{"formula": "Ti2Rh2Sn", "sg": "P4/mbm", "xc": "r2SCAN", "mean atomic volume [A^3/atom]": 16.3}